Simulation summary

yttrium oxide (Y2O3) [R-3c] / DFT (r2SCAN) / ρ_calc: 5.15 g cm⁻³ / cohesive energy of the solid: 7.17 eV atom⁻¹; vs expt.: Y2O3 (bcc, Ia-3): density = 5.03 g/cm³; Y2O3 (cubic, Ia-3): cohesive energy = 7.2726 eV per atom (0 K)
BaLa2SnTe2 [Cmcm] / DFT (r2SCAN) / shear elastic modulus: 21 GPa / E: 54 GPa
Nd2TiVO6 [P2_1/c] / hybrid DFT (HSE06) (remark: 4f levels left out) / calculated smallest direct band-gap energy Eg,dir: 1.85 eV
YRuGaSb3 [P4mm] / r2SCAN+rVV10 / net magnetization: 0.0 μB per atom
W4CrFePtCu [P4/nmm] / DFT (r2SCAN) (remark: the magnetic order is undecided) / maximum atomic magnetic moment μ_max: 3.13 μ_B / energy of the lowest non-ferromagnetic order relative to the ferromagnetic state: -155 meV per magnetic atom
GeSeS3 [Pbcm] / r2SCAN+rVV10 / net magnetization: 0.0 μB per atom
BeGeAs2 [I-42d] / r2SCAN+rVV10 / incompressibility: 79 GPa
Pb3Os2O8 [P2/m] / hybrid DFT (HSE06) / calculated smallest direct band-gap energy Eg,dir: 1.79 eV / ρ_calc: 8.70 g cm⁻³ / formation energy with respect to competing phases: 112 meV per atom